ZrPtNiPd3 (R3m, #160) by SevenNet-l3i5 (machine-learned potential) (remark: doubtful: the cell and its end members may not have kept one structure) -> energy of mixing from ZrPtNi4 and ZrPtPd4 in the F-43m structure -3.274 meV/atom